{"formula": "TiVGe4", "sg": "F222", "xc": "r²SCAN", "density ρ [g/cm3]": 7.127, "nearest-neighbor distance averaged over all atoms [Å]": 2.588, "unit-cell parameter a [Å]": 4.925, "length of lattice vector b [Å]": 8.507, "c-axis length [Å]": 8.660, "mean distance d_avg of the 10 nearest atoms from the V site [Å]": 2.741}
{"formula": "In3S", "sg": "R-3m", "xc": "r²SCAN", "mean atomic volume [Å³/atom]": 25.2}
{"formula": "Ru2NiCu", "sg": "R-3m", "xc": "r²SCAN", "ΔH_f [eV per atom]": 0.24}
{"formula": "Al2NP", "sg": "Pmm2", "xc": "MACE-MPA-0 (machine-learned potential)", "lowest optical phonon frequency at Γ (imaginary shown as negative) [cm-1]": 103.3}
{"formula": "ZnZr3N", "sg": "Pmmm", "xc": "r2SCAN+rVV10", "ΔH_f [eV per atom]": -0.88}
{"formula": "CaPtAs2O8", "sg": "C2/m", "case": "(001) plane strained biaxially by -1%", "xc": "PBEsol", "E_strained − E_unstrained [meV/atom]": 0.926, "average in-plane normal stress (+ tensile, − compressive) [GPa]": -1.133}
{"formula": "alpha-CaF2", "case": "(110) plane strained biaxially by +2%", "xc": "LDA", "E_strained − E_unstrained [meV/atom]": 5.181, "average in-plane normal stress (+ tensile, − compressive) [GPa]": 3.131}
{"formula": "Al2RuPd", "sg": "Fm-3m", "case": "on the lattice of Hf2RuPd", "xc": "r²SCAN", "nearest-neighbor distance averaged over all atoms [Å]": 2.833, "mean distance d_avg of the 8 nearest atoms from the Al site [Å]": 2.833}